Simulation summary

r2SCAN+U run on K2Zn4Mn2Si4O15 (space group Imm2, orthorhombic) finished: C44 = 20.6 GPa, C55 = 47.5 GPa, C66 = 32.4 GPa
r2SCAN+U+rVV10 run on CrF3·2H2O (space group P21/c, monoclinic) finished: conduction-band effective mass along the [101] axis = 0.74 m_0
DFT-r2SCAN run on CsH2 (space group C2/m, monoclinic) finished: E_f = -0.2 eV/atom
r2SCAN+rVV10 run on K2LiCdBr5 (space group Cmc21, orthorhombic) finished: E_above_hull = 9 meV/atom, cohesive energy of the solid = 2.98 eV/atom, density = 3.78 g/cm^3
r2SCAN+rVV10 run on Ag3BrCl3 (space group P21/m, monoclinic) finished: optical absorption per unit volume of a small spherical particle in water between 400 and 700 nm = 4.7 μm²/μm³, optical absorption per unit volume of a small spherical particle in water between 700 and 1350 nm = 28 μm²/μm³
DFT-r2SCAN run on Hf9In2Ga (space group P4/mmm, tetragonal) finished: Hf–Ga nearest-neighbor distance = 3.03 angstrom, smallest hafnium–hafnium separation d_min = 3.03 angstrom, Hf–In nearest-neighbor distance = 3.10 angstrom
r2SCAN+rVV10 run on Y6P2Te3S (space group C2/m) finished: plasma frequency ω_p = 3.34 eV, Fermi velocity v_F (rms) = 5.44 ×10⁵ m/s, ρλ = 25.2 ×10⁻¹⁶ Ω m², plasma frequency along the direction where it is lowest = 2.30 eV, plasma frequency along the direction where it is highest = 3.80 eV, ρλ product along the best axis = 20.2 ×10⁻¹⁶ Ω m²
DFT-r2SCAN run on CaMg2Au4Ga (space group R-3m, rhombohedral) finished: DOS at E_F with SOC = 0.33 per eV per atom
DFT-r2SCAN run on Sc6RuIr5 (space group Cmmm) finished: CIELAB lightness = 77, CIELAB a* (+ red, − green) = 4, b* (CIELAB color) = 21, C* (CIELAB color) = 22
DFT-r2SCAN run on SrAlVO5 (space group C2/c, monoclinic) finished: Al 3p electron count per atom (filled states) = 0.7, occupied Al 3p band center relative to the valence band maximum = -3.98 eV, V 3d electron count per atom (filled states) = 3.0, occupied V 3d band center relative to the valence band maximum = -4.13 eV, O 2p electron count per atom (filled states) = 5.0, occupied O 2p band center relative to the valence band maximum = -2.82 eV
DFT-r2SCAN run on Sr2In5Al3 (space group P-4m2, tetragonal) finished: plasma frequency ω_p = 3.84 eV, Fermi velocity v_F (rms) = 8.45 ×10⁵ m/s, ρλ = 31.0 ×10⁻¹⁶ Ω m², plasma frequency along the direction where it is lowest = 1.84 eV, plasma frequency along the direction where it is highest = 4.52 eV, ρλ product along the best axis = 22.9 ×10⁻¹⁶ Ω m²
r2SCAN+rVV10 run on Fr2KAt3 (space group P-3m1, trigonal) finished: E_f = -1.5 eV/atom
DFT-r2SCAN run on MgPtTeO6 (space group P42nm, tetragonal) finished: energy separation between the two highest valence bands = 0.00 eV
DFT-r2SCAN run on Y2NiAl8 (space group P4/mmm, tetragonal) finished: Ni–Al nearest-neighbor distance = 2.48 angstrom, smallest aluminum–aluminum separation d_min = 2.61 angstrom, Y–Al nearest-neighbor distance = 2.97 angstrom
DFT-r2SCAN run on AuSbS (space group P213), 121Sb Mössbauer spectrum finished: isomeric shift of Sb referred to InSb = -3.30 mm/s, signed quadrupole coupling constant (QCC) of Sb = -6.88 mm/s, principal EFG component V_zz at the Sb site = 15.7 ×10²¹ V/m², asymmetry parameter of the electric field gradient at Sb = 0.00
DFT-r2SCAN run on Y2AgGe2 (space group C2/m, monoclinic) finished: J_s = 0.057 T, spin polarisation at the Fermi level = -37 %
DFT-r2SCAN run on MgCuAu4 (space group C2/m, monoclinic) finished: C44 = 50.3 GPa, C55 = 29.7 GPa, C66 = 56.3 GPa, C15 = -5.6 GPa, C25 = -0.5 GPa, C35 = 12.4 GPa
DFT-r2SCAN run on FeCo2Zn (space group P4/mmm, tetragonal) finished: optical absorption per unit volume of a small spherical particle in water between 400 and 700 nm = 14 μm²/μm³, optical absorption per unit volume of a small spherical particle in water between 700 and 1350 nm = 4.7 μm²/μm³
DFT-r2SCAN run on CrMn2InN (space group P4/mmm) finished: CIELAB lightness = 75, CIELAB a* (+ red, − green) = 3, b* (CIELAB color) = 2, C* (CIELAB color) = 3
DFT-r2SCAN run on Cu6ZnSi (space group P-6m2, hexagonal) finished: optical reflectivity R at 450 nm = 49 %, optical reflectivity R at 550 nm = 61 %, optical reflectivity R at 633 nm = 76 %, optical reflectivity R at 650 nm = 78 %
r2SCAN+rVV10 run on C15H16FeO2 (space group P21, monoclinic) finished: Fe 3d electron count per atom (filled states) = 6.7, occupied Fe 3d band center relative to the valence band maximum = -0.58 eV, H 1s electron count per atom (filled states) = 0.7, occupied H 1s band center relative to the valence band maximum = -6.55 eV, C 2p electron count per atom (filled states) = 2.8, occupied C 2p band center relative to the valence band maximum = -5.52 eV
DFT-r2SCAN run on PdAuAl4 (space group P4/mmm, tetragonal) finished: Pd-4d N(E_F) per eV per Pd atom = 0.13, Au-5d N(E_F) per eV per Au atom = 0.070, Al-3p N(E_F) per eV per Al atom = 0.38
DFT-r2SCAN run on RbK(NO3)2 (space group C2/c, monoclinic) finished: Rb 4p electron count per atom (filled states) = 6.0, occupied Rb 4p band center relative to the valence band maximum = -8.63 eV, K 3p electron count per atom (filled states) = 6.0, occupied K 3p band center relative to the valence band maximum = -11.40 eV, N 2p electron count per atom (filled states) = 1.8, occupied N 2p band center relative to the valence band maximum = -7.66 eV
r2SCAN+U run on CoTe2O5 (space group Pbcn) finished: C44 = 34.1 GPa, C55 = 55.9 GPa, C66 = 27.7 GPa